Calculated properties

cubic Nb3Al2C [P4132], Al-site Zn (ZnAl), 1 in 8
functional: r2SCAN+D3(BJ)-ATM+SOC
ΔE_sub: 0.4 eV

Sc3In5 [Cmmm], Al substituting for In (site 3 of 3), 1 in 20
functional: LDA
remark: doubtful: it includes the strain energy of another functional's geometry
ΔE_sub: 0.1 eV

monoclinic NiV2Se6 [C2/m], vanadium-site Sn (Sn_V), 1 in 6
functional: rVV10
ΔE_sub: 2.5 eV

monoclinic Sc4Sb2AsTe [P2/m], As-site Bi (BiAs), 1 in 4
functional: r2SCAN+SOC
remark: doubtful: it includes the strain energy of another functional's geometry
ΔE_sub: 1.4 eV

Hf3Ti2Se10 [P-3m1], I substituting for Se (site 3 of 5), 1 in 30
functional: LDA
remark: doubtful: it includes the strain energy of another functional's geometry
ΔE_sub: 0.0 eV

In6PAs2Sb3 [P3m1], N substituting for P, 1 in 4
functional: r2SCAN+rVV10
ΔE_sub: 2.0 eV

trigonal Ca9Sn3O2 [P-3m1], Ca-site Cd (CdCa) (14-fold site), 1 in 18
functional: PBEsol+D3(BJ)
remark: doubtful: it includes the strain energy of another functional's geometry
ΔE_sub: 2.1 eV

cubic ZrPtIn [F-43m], Pt-site Co (CoPt), 1 in 8
functional: SevenNet-l3i5 (machine-learned potential)
ΔE_sub: 1.9 eV

kesterite Cu2ZnGeTe4, Te-site Sn (SnTe), 1 in 16
functional: PBEsol
remark: doubtful
ΔE_sub: 1.1 eV

delafossite YCuO2 [R-3m], Cu-site Hg (HgCu), 1 in 7
functional: LDA
remark: doubtful: it includes the strain energy of another functional's geometry
ΔE_sub: 1.6 eV

monoclinic Mg3Ag2Ga9 [C2/m], Ag-site Pb (PbAg), 1 in 4
functional: PBEsol
ΔE_sub: 1.4 eV

LaNiBi [P63/mmc], In substituting for Bi, 1 in 12
functional: HSE06
ΔE_sub: 1.4 eV

trigonal V4Au2CN [P-3m1], C-site Si (Si_C), 1 in 4
functional: PBEsol
ΔE_sub: 4.0 eV

monoclinic Y2IrSi2 [C2/m], Si-site Ni (NiSi) (next to 1 Ir, 1 Si and 7 Y), 1 in 12
functional: r2SCAN+rVV10
ΔE_sub: 1.4 eV

Ag3AsO4 [R3c], P substituting for O (1-fold site), 1 in 16
functional: r2SCAN+rVV10
ΔE_sub: 2.4 eV

rhombohedral Nb3Mo3CuAl [R3], Cu-site Pt (PtCu), 1 in 4
functional: r²SCAN
ΔE_sub: -1.9 eV

Ca2NiSn2 [C2/m], As substituting for Sn (9-fold site), 1 in 12
functional: optPBE-vdW
remark: doubtful: it includes the strain energy of another functional's geometry
ΔE_sub: -0.9 eV

Ga4AlP3As2 [R3m], Cd substituting for Ga (site 1 of 4), 1 in 16
functional: HSE06
remark: doubtful: it includes the strain energy of another functional's geometry
ΔE_sub: 1.7 eV

monoclinic Ga2AlAs3 [C2], As-site Ge (GeAs) (site 2 of 3), 1 in 24
functional: PBEsol
remark: doubtful
ΔE_sub: 1.2 eV

monoclinic Ir2Ga9 [Pc], Ga-site Si (SiGa) (site 4 of 9), 1 in 36
functional: PET-OMat-S (machine-learned potential)
ΔE_sub: 0.2 eV

Hf6O [C2/m], P substituting for O, 1 in 4
functional: MACE-MPA-0 (machine-learned potential)
ΔE_sub: 4.5 eV

tetragonal CsK4CuO2Se [P4/mmm], O-site N (NO), 1 in 8
functional: r2SCAN+D3(BJ)
ΔE_sub: 4.6 eV

tetragonal ordered Ge0.9Si0.1 [I-4], Si-site P (PSi), 1 in 4
functional: PET-OMAD-S (machine-learned potential)
ΔE_sub: 0.3 eV

Cr3Si-type triniobium aluminide, Nb-site Rh (RhNb), 1 in 24
functional: AM05
remark: doubtful: it includes the strain energy of another functional's geometry
ΔE_sub: -1.2 eV

monoclinic ordered Hf0.5Ti1.5NbC3 [C2/m], C-site Cl (ClC) (site 2 of 2), 1 in 18
functional: HSE06
remark: doubtful: it includes the strain energy of another functional's geometry
ΔE_sub: 1.6 eV

MoIr3 [P63/mmc], Ag substituting for Ir, 1 in 18
functional: PBEsol
ΔE_sub: 2.1 eV

tetragonal CaPt7Bi2P2 [I4/mmm], Pt-site Cu (CuPt) (12-fold site), 1 in 14
functional: PET-OMat-S (machine-learned potential)
ΔE_sub: 0.7 eV

cubic LaYAuZn [F-43m], Au-site Ag (AgAu), 1 in 8
functional: r²SCAN
ΔE_sub: 1.1 eV

beta-molybdenum digermanide [I4/mmm], Mo-site La (LaMo), 1 in 9
functional: r²SCAN
ΔE_sub: 2.4 eV

cubic ScVFe4 [F-43m], Sc-site W (W_Sc), 1 in 4
functional: PBEsol
remark: doubtful
ΔE_sub: 0.7 eV

monoclinic ordered VW0.5Mo0.5Si4 [P2/m], vanadium-site Hf (Hf_V) (site 2 of 2), 1 in 4
functional: r2SCAN+SOC
ΔE_sub: 0.8 eV

rhombohedral BiFeO3 [R3c], Na substituting for Fe, 1 in 8
functional: PBEsol
ΔE_sub: 0.0 eV